First-principles data

non-crystalline Ga-Zn oxide of metal composition Ga:Zn = 1:2, Ga atom (neighbours O at 1.82, 1.83 and 1.87 Å; nearest metal Zn at 2.84 Å; 1.81 Å from the defect) with the most spin in its sphere at an O vacancy (charge +1; the missing O was bonded to 2 Ga and 2 Zn; nearest metals Zn at 1.7 Å, Ga at 1.8 Å, Ga at 2.2 Å, Zn at 2.9 Å and Ga at 3.6 Å)
functional: LAK on r2SCAN geometries
remark: a learned potential made the glass; this form is never the stable one in HSE06
s contribution to the local spin moment in the PAW sphere: 0.058 electrons
p-electron spin moment of the atom within its PAW sphere: 0.080 electrons
d-projected spin population within the atomic PAW sphere: 0.015 electrons

amorphous In-Zn oxide (In:Zn = 2:1), O atom (neighbours In at 2.10 Å (which has 4 O), In at 2.20 Å (6 O), In at 2.21 Å (5 O), In at 2.29 Å (6 O); 3.2 Å from the defect) at an O vacancy (charge +1; the missing O was bonded to 3 In; nearest metals In at 1.9 Å, In at 2.1 Å, In at 2.2 Å, Zn at 3.5 Å and Zn at 3.6 Å)
functional: r²SCAN
remark: a learned potential made the glass; the structure isn't a minimum in HSE06; it may ionize in a larger cell; this form is never the stable one in HSE06
s contribution to the local spin moment in the PAW sphere: 0.005 electrons
p-electron spin moment of the atom within its PAW sphere: 0.047 electrons